{"formula": "ordered Ga0.5Al0.5P(11-20)", "sg": "No. 156", "case": "9.6 Å thick film", "xc": "r2SCAN", "surface energy [J/m²]": 0.88}
{"formula": "BiVC2 (bismuth vanadium carbide)", "sg": "No. 156", "case": "2D sheet, 2-layer", "xc": "PBE+D3(BJ)", "density of states within about 0.2 eV of the Fermi level [states/eV per atom]": 0.523}
{"formula": "graphite (carbon)", "sg": "No. 194", "case": "2D sheet, 3-layer", "xc": "vdW-DF-cx", "cleavage energy [J/m²]": 0.51}
{"formula": "Gd2BiO2", "sg": "I4/mmm", "case": "(101) surface, 7.4 Å film", "xc": "PBEsol", "work function [eV]": 2.66}